Computed values

When a pair made of a N dopant on an O site and a N dopant on an O site in hafnon (hafnium(IV) silicate) (charge -1, spin 1/2, about C1 symmetry, nucleus: Hf with 7 O at 2.10 to 2.34 Å and 1 N at 2.19 Å, 4.74 Å from the atom with the most spin) is calculated with DD-PBE0 on HSE06 geometries (remark: this charge is never the stable one; the isotropic part lacks core polarization), the isotropic ¹⁷⁷Hf hyperfine coupling a is 16.8 MHz and the axial ¹⁷⁷Hf hyperfine coupling b (A∥ = a + 2b) is 1.84 MHz. We ran ωB97X-D3(BJ) on the post-reaction complex of the gas-phase protolysis TiH2I2 + H2 → TiH3I + HI (singlet) and found that its entropy at 298 K and 1 bar relative to the separated reactants is -102.2 J/(mol K) and its total Hirshfeld charge on the first reactant's atoms is 0.06 e. We ran DFT-r2SCAN on a Ga atom (with a share of the trapped electrons; neighbours O at 1.87, 1.88 and 1.95 Å; nearest metal In at 2.68 Å; 1.64 Å from the defect) at an O vacancy (charge 0; the missing O was bonded to 1 In and 2 Ga; nearest metals Ga at 1.6 Å, In at 1.7 Å, Ga at 2.2 Å, Zn at 2.9 Å and In at 3.1 Å) in amorphous mixed oxide of indium, gallium and zinc in the atomic proportions 2:3:1 (remark: such values missed their lab check; a learned potential made the glass) and found that its quadrupole coupling C_Q of ⁷¹Ga is 17.3 MHz and its field-gradient asymmetry η is 0.72. We ran optB88-vdW//rev-vdW-DF2 on Ir(CH3C(O)CHC(CH2)O)(CO)2* → Ir(CO)2* + CH3C(O)CHC(CH2)O* on Ir(100) (remark: this method puts whole depositions too far uphill) and found that its reaction energy (each species adsorbed separately) is -0.28 eV.